Compound, Symmetry, Case, Method, Result
Cu4In3AlO8, C2/m, "neutral In vacancy (site 1 of 2), 32-atom cell", r2SCAN+D4, net spin magnetic moment per cell 3 μB; largest on-site spin moment 0.353 μB
monoclinic Ga2AlN3, "Cc, #9", "neutral Ga monovacancy (VGa) (site 1 of 2), 36-atom cell, from the pure elements", PBEsol, energy of formation 7.66 eV